Simulation summary

crystal, space group, method, remark, formation energy [eV/atom]
CaSeTe₄Zn₄, "Imm2, orthorhombic", PET-MAD-S 1.6+D3(BJ) (machine-learned potential), -, -0.78
Ni3Co4Ge2, P-3m1, DFT (r2SCAN), doubtful, -0.04
In₂IrMg₄Pd, "P-6m2, hexagonal", r²SCAN+rVV10, -, -0.39
CdMg₂Pt₃Zn₂, "Immm, orthorhombic", DFT (r2SCAN), -, -0.62
Sc5AlN6, P2/m, optPBE-vdW, -, -1.92
CuNi₂Ru, "P-6m2, hexagonal", r²SCAN+rVV10, -, 0.14
CuMoNb₂Ru₄, "P4/mmm, tetragonal", hybrid DFT (HSE06), -, -0.20
spinel zinc gallium oxide, -, MACE-MPA-0 (machine-learned potential), -, -1.94
Ni5AuPd2, Cmmm, vdW-DF-cx, doubtful: it includes the strain energy of another functional's geometry, 0.10
cubic perovskite cesium magnesium trichloride, -, DFT (r2SCAN), -, -2.24
TiMo2Ir, F-43m, DFT-PBEsol, -, -0.31
Mg₃OsSc₂, "P4/mmm, tetragonal", MACE-MPA-0 (machine-learned potential), -, -0.23